Computed values

crystal	system	functional	remark	Ti-projected weight of the conduction-band edge [%]	CBM exchange splitting ΔE$_{ex}$ (minority − majority) [eV]
α-Ga$_{2}$O$_{3}$ in space group R-3c with Ti on 1.56% of its Ga sites, N(Ti) = 6.5×10²⁰ cm⁻³	neutral dopants repeated periodically, r2SCAN lattice constants of the undoped host, site symmetry 1, SOC neglected	r2SCAN meta-GGA	not checked against measurements; another form is close in energy, and other methods may prefer it; dopant states pin the Fermi level, so the carrier count is an estimate	0.2	0.003
Ti-doped InAs (F-43m, 5.6×10²⁰ cm⁻³, 3.12% of In sites substituted)	dopants neutral and periodically arranged, cell fixed at undoped r2SCAN+rVV10, Wyckoff site symmetry -42m, no SOC	r2SCAN meta-GGA	not checked against measurements; another form is close in energy, and other methods may prefer it	0.5	0.008